Computed values

SrPdSn [P-62m] by hybrid DFT (HSE06) => formation energy -0.81 eV per atom